{"compound": "Pt₃Pd₂La", "space_group": "Cmmm, No. 65", "method": "r2SCAN+SOC", "density of states within about 0.4 eV of the Fermi level [states/eV per atom]": 0.673}